Compound; Space group; Functional; Remark; Result
InAlO3; R3c; MVS; doubtful; hole mass (harmonic mean over directions) 3.082 m_e
BaCa3O4; P63/mmc; PBEsol+D3(BJ); -; hole mass (harmonic mean over directions) 0.692 m_e
AlGa3In2P6; P3m1, no. 156; DFT (r2SCAN); -; hole mass (harmonic mean over directions) 0.314 m_e
CaF6MgRb2; Fm-3m, no. 225; M11-L; doubtful; hole mass (harmonic mean over directions) 4.150 m_e
ordered In0.25Al0.75Te; P63mc, no. 186; TASK; -; hole mass (harmonic mean over directions) 0.426 m_e
BeInAlSeS3; P1; DFT-PBEsol; doubtful; hole mass (harmonic mean over directions) 0.571 m_e
ordered MgBr0.25Cl0.25I1.5; Cm, no. 8; r2SCAN+D3(BJ); -; "hole mass (harmonic mean over directions) 0.689 m_e; highest zone-centre vibration of the computed cell 278.7 cm⁻¹; energy of mixing from Mg2BrI3 and Mg2ClI3 in the Pm structure 0.015 meV/atom"
LaNbO6Sr2; I4/m, no. 87; DFT-PBEsol; doubtful; hole mass (harmonic mean over directions) 2.247 m_e
AgBrCl3Ga; P1, no. 1; r2SCAN+D3(BJ); doubtful; hole mass (harmonic mean over directions) 6.566 m_e
CaThBr6; C2/m; rev-vdW-DF2; -; hole mass (harmonic mean over directions) 1.815 m_e
K3NbO4; I4/mmm, no. 139; TASK; doubtful; hole mass (harmonic mean over directions) 0.790 m_e
LiO4TlZn3; Cm, no. 8; r2SCAN+D4; -; hole mass (harmonic mean over directions) 0.875 m_e
Sr2AgAuO4; C2/m; r2SCAN+D4; doubtful; hole mass (harmonic mean over directions) 1.636 m_e
GeSi11; P3m1, no. 156; DFT (LDA); -; hole mass (harmonic mean over directions) 0.239 m_e
Al2Br2SSe; P-1, no. 2; r2SCAN+D3(BJ); doubtful; hole mass (harmonic mean over directions) 1.159 m_e
MgN4SnY2; I-42m, no. 121; DFT-PBEsol; -; "hole mass (harmonic mean over directions) 1.715 m_e; shear modulus (Hill average) 33.24 GPa; Young's modulus (Hill average) 90.94 GPa; elastic constant C11 145.3 GPa; elastic constant C12 100.5 GPa"